Formula	System	Theory	Result
the intermediate in the aqueous cleavage of the Ge-S bond of GeH2(OH)-SGeH3 (a cluster model of GeS2) by OH⁻	3 further explicit waters, etchant at 1 mol/L, associative path; at this point: adduct	ωB97M-V/SMD//B3LYP-D4	Ge-S Wiberg bond order (bond to the leaving group) 0.48; intrinsic atomic orbital charge on the central Ge 1.01 e; intrinsic atomic orbital charge on the leaving S -0.71 e
intermediate in the aqueous cleavage of the Ge-S bond of Ge(OH)3-SGeH3 (a cluster model of sulfur-passivated germanium) by H3PO4	3 further explicit waters, etchant at 1 mol/L, associative path; at this point: adduct	ωB97M-V/SMD//B3LYP-D4	Ge-S Wiberg bond order (bond to the leaving group) 0.95; intrinsic atomic orbital charge on the central Ge 1.48 e; intrinsic atomic orbital charge on the leaving S -0.46 e
the second transition state in the aqueous cleavage of the Ge-S bond of Ge(OH)3-SGeH3 (a cluster model of sulfur-passivated germanium) by F⁻	3 further explicit waters, etchant at 1 mol/L, associative path; at this point: Ge-S breaks	ωB97M-V/SMD//B3LYP-D4	Ge-S Wiberg bond order (bond to the leaving group) 0.13; intrinsic atomic orbital charge on the central Ge 1.78 e; intrinsic atomic orbital charge on the leaving S -0.82 e
first transition state in the aqueous cleavage of the Ge-S bond of Ge(OH)3-SGeH3 (a cluster model of sulfur-passivated germanium) by F⁻	3 further explicit waters, etchant at 1 mol/L, associative path; at this point: Ge-F forms	ωB97M-V/SMD//B3LYP-D4	Ge-S Wiberg bond order (bond to the leaving group) 0.93; intrinsic atomic orbital charge on the central Ge 1.50 e; intrinsic atomic orbital charge on the leaving S -0.47 e; Ge-F Wiberg bond order (forming bond) 0.14